First-principles data

| Crystal | Symmetry | Method | Result |
|---|---|---|---|
| 1T-PtS₂ | P-3m1, No. 164 | r²SCAN+D4 | m*_DOS,e 1.22 m0; smallest vertical gap to the next band up among states near the conduction band edge 0.90 eV; minimum directional electron effective mass 0.35 m0; heaviest principal electron mass 0.39 m0; vertical energy gap from the conduction band edge to the next band up 1.04 eV; hole DOS mass 3.11 m0 |
| HfZrSeS5 | Pm | r²SCAN+rVV10 | m*_DOS,e 1.18 m0; vertical energy gap from the conduction band edge to the next band up 0.66 eV; hole DOS mass 2.56 m0; lowest hole effective mass in any crystal direction 0.58 m0; separation ΔE between the top valence band and the next lower band at the hole band edge 0.37 eV; smallest vertical gap to the next band up among states near the conduction band edge 0.58 eV |